Calculated properties

crystal, symmetry, functional, density of electronic states g(E) within roughly 0.2 eV on either side of the Fermi level [states/eV per atom]
D022 Al3Nb, I4/mmm, HSEsol, 0.074